Crystal, Symmetry, Case, Method, Remark, Result
transition state of the gas-phase ligand exchange Pt(CH3)2(cod) + Si2H6 → PtH(CH3)(cod) + CH3SiH2SiH3, -, "singlet path, step 2 of 2; cod: 1,5-cyclooctadiene", ωB97X-D3(BJ), -, Si-C distance (bond that the reaction forms) 2.06 Å; Si-C Mayer bond order (bond that the reaction forms) 0.79
zinc blende InAs, F-43m, oxygen replacing arsenic, r2SCAN+rVV10, -, Bader charge of the O atom (defect charge +1) -1.24 e
gas-phase reaction WOF4 + NH3 → WOF3(NH2) + HF, -, -, transition-state theory on r2SCAN-D4//PBE0-D3(BJ), not checked against measurements; the barrier from the reactants' complex may be much higher, log10 of the rate per molecule in s⁻¹ under 100 Pa of the co-reactant (200 °C) -5.6; log10 of the rate per molecule in s⁻¹ under 100 Pa of the co-reactant (300 °C) -4.1; log10 of the rate per molecule in s⁻¹ under 100 Pa of the co-reactant (400 °C) -3.1
amorphous WO3 with 4.1 × 10¹⁴ OH/cm² (model of W native oxide), -, "reaction O-H* + Ru(EtCp)(NC4H4) → O-Ru(EtCp)* + pyrrole (Ru(EtCp)(NC4H4) = (ethylcyclopentadienyl)(pyrrolyl)ruthenium), 1.46 nm² cell, gas at 10 Pa", transition-state theory on rev-vdW-DF2//r2SCAN+rVV10, this method missed its lab check on sticking probabilities; one patch of a glass that a learned potential made, "log10 of the net rate per site in s⁻¹, ignoring competing reactions (150 °C) 4.2; log10 of the net rate per site in s⁻¹, ignoring competing reactions (250 °C) 4.1; log10 of the net rate per site in s⁻¹, ignoring competing reactions (350 °C) 3.9; log10 of the net rate per site in s⁻¹, ignoring competing reactions (450 °C) 3.4"